Calculated properties

Task: estimate the r2SCAN+SOC result for tetragonal SrLaNi₂N₂ (No. 115).
Answer: density of states N(E) averaged over approximately EF ± 0.2 eV 0.262 states/eV per atom, maximum local spin moment 0.410 Bohr magnetons and maximum absolute local orbital moment 0.033 Bohr magnetons

Q: What does rVV10 give for monoclinic ZrSe₂I₂ (No. 12)?
A: The calculated lowest direct bandgap is 1.042 eV.

Q: What does TASK give for NaAsS2 (Cc)?
A: The effective mass of electrons is 0.63 m₀.

Q: What does PBEsol give for rhombohedral WRu (No. 146) (remark: doubtful)?
A: The phonon-limited basal-plane resistivity at room temperature is 279.2 micro-ohm cm, the ρc (phonon-limited, 300 K) is 328.0 micro-ohm cm, the electron-phonon coupling strength λ is 1.557 and the electron MFP at room temperature is 1.033 nm.

Task: estimate the PBEsol result for hexagonal CoB (No. 194).
Answer: lowest optical phonon frequency at Γ (imaginary shown as negative) 280.7 cm^-1

Task: estimate the EV93 result for orthorhombic CsAuMgTe₂ (No. 67) (-1.5% equibiaxial strain in (010)).
Answer: calculated band gap 2.64 eV

Task: estimate the PBEsol result for Li2AlH5 (P4/mmm) (remark: without LO-TO splitting).
Answer: highest Γ-point phonon frequency 2300 cm^-1

Task: estimate the r2SCAN result for MgAgAl4 (C2/m) (+0.8% biaxial strain in the (001) plane) (remark: without LO-TO splitting).
Answer: highest Γ-point phonon frequency 315 cm^-1

Q: What does DD-PBE0 give for AlSiP (P3m1) (-1.5% uniaxial strain along [0001])?
A: The calculated lowest direct bandgap is 2.384 eV.

Task: estimate the PBEsol result for GdTeF (P4/nmm).
Answer: bulk modulus K 79 GPa

Task: estimate the HSE06 result for MgZn3S2Se2 (R3m).
Answer: calculated band gap 2.58 eV

Task: estimate the PBEsol+DMFT result for orthorhombic TiCrRu₅Ir (No. 38).
Answer: largest local d moment surviving at long times in the paramagnet 0.303 Bohr magnetons, maximum short-time (τ = 0) d-shell moment 2.087 Bohr magnetons and quasiparticle mass enhancement 1/Z 1.215